Simulation summary

CoPtPdCu (P4mm, tetragonal); r²SCAN; a 2.720 Å; unit cell dimension c 7.186 Å
Fe3Ir (R-3m), Pt substituting for Ir, 1 in 8; GGA-PBEsol; a 8.159 Å; unit cell dimension c 2.569 Å; average nearest-neighbor distance at the 8-coordinate dopant site 2.541 Å; change in average atomic volume 0.338 %
Ti2Mo3 (C2/m); r²SCAN; a 12.85 Å; b-axis lattice constant 4.453 Å; unit cell dimension c 2.794 Å; ρ 8.032 g/cm3; average nearest-neighbor distance 2.685 Å; lattice angle β of the conventional cell 97.28 deg
VHf₂Se₆ (P-31m, trigonal); r²SCAN+rVV10; a 6.336 Å; unit cell dimension c 6.128 Å; ρ 6.873 g/cm3; average nearest-neighbor distance 2.581 Å; mean separation ⟨d⟩ between selenium and its 3 closest neighbors 2.619 Å
wurtzite-stannite Cu₂MnSiSe₄; HSE; a 7.963 Å; b-axis lattice constant 6.820 Å; unit cell dimension c 6.535 Å
BaLa₂S₄ (I-42d, tetragonal), K_Ba center, 1/4 substitution; r²SCAN; a 8.931 Å; unit cell dimension c 8.961 Å; average nearest-neighbor distance at the 8-coordinate dopant site 3.197 Å; change in average atomic volume -0.770 %
Mg₂V₃O₈ (C2/m, monoclinic); r²SCAN; a 10.57 Å; b-axis lattice constant 5.726 Å; unit cell dimension c 4.779 Å; ρ 4.090 g/cm3; average nearest-neighbor distance 1.870 Å; lattice angle β of the conventional cell 112.4 deg
hexagonal perovskite barium nickelate, Be_Ni center, 1/6 substitution; r²SCAN; a 5.683 Å; unit cell dimension c 4.680 Å; change in average atomic volume -0.953 %